Calculated properties

Compound & Space group & Theory & First-order pressure coefficient of the electronic gap [meV/GPa] & Theoretical V(dE_g/dV) [eV] & Theoretical hydrostatic deformation potential of the lowest direct gap (dE/d ln V) [eV] & Hydrostatic bulk modulus [GPa] \\
\hline
BaYS$_{2}$F & No. 123 & r2SCAN+rVV10 & -16.7 & 1.15 & 1.74 & 69.1 \\
GeN$_{4}$H$_{10}$F$_{6}$ & No. 14 & r2SCAN+rVV10 & -44.7 & 1.27 & 1.27 & 28.3 \\